Computed values

According to r2SCAN+rVV10, the band of the O-H stretch of weakly hydrogen-bonded OH bonded to Si (3 modes per cell) at the reacting site before the step O-H* + HfCl4 → O-HfCl3* + HCl on α-quartz SiO2(10-10) with 7.6 vicinal silanols per nm² (cell area 1.3 nm²) (remark: such values missed their lab check in r2SCAN+rVV10; rough for a hydrogen-bonded group) has a Morse-estimated fundamental ν01 of 3424 cm^-1.